Computed values

When an interfacial Ge dangling bond (Si₂Ge back-bonds) at SiO$_2$ on unstrained Si$_{0.5}$Ge$_{0.5}$(001) (0.9 Å into the Si0.5Ge0.5 from interface 1, total charge 0, reaction: Ge• + H2S → Ge-SH + H) is calculated with LC-ωPBE (remark: one path at one site in one model; the released atom ends up bonded, not free; not checked against measurements), the energy of the initial state with respect to the neutral dangling bond plus free H$_2$S is 0.48 eV and the E$_{FS}$ − E(DB⁰) − E(H$_2$S, gas) is 0.96 eV.